Simulation summary

- single Sb atom adsorbed on clean InAs(110): r²SCAN+rVV10 shortest interatomic distance to As at the equilibrium adsorption site (lowest in energy) 2.72 Å, adatom height at the lowest-energy site, relative to the outermost atom of the clean surface 0.93 Å, Bader charge at the most stable site -0.04 e, abs(m_s) of the adatom from Hirshfeld partitioning, lowest-energy adsorption site 0.63 μB